DFT results

Calculations on the (201) surface of ε-FeSi (space group P213) with r2SCAN yield a surface energy of 2.2 J m-2. Calculations on MoNi₂S₅ (space group Pm) with r2SCAN+rVV10 yield a computed energy band gap of 0.6 eV. Calculations on Cu₂O₅Ru (space group P1) with HSE06 yield a computed smallest direct gap of 1.67 eV and a ρ of 6.08 g cm⁻³. Calculations on NiBSb2 (space group Cmcm) with r2SCAN+rVV10 yield a heat of formation of 0.2 eV per atom. With r2SCAN, we obtain for In₅Mg₃Ru₂ (space group P2₁) a heat of formation of -0.1 eV per atom. With r2SCAN+U, we obtain for Mn2GeO4 (space group I-4) a mean atomic volume of 14 Å3/atom. Calculations on Nb3MoN4 (space group P-6m2) with r2SCAN yield a shear modulus of 220 GPa and an E of 543 GPa. With r2SCAN, we obtain for AlLiPt₂ (space group I4/mmm) a magnetization M of 0.0 μB/atom.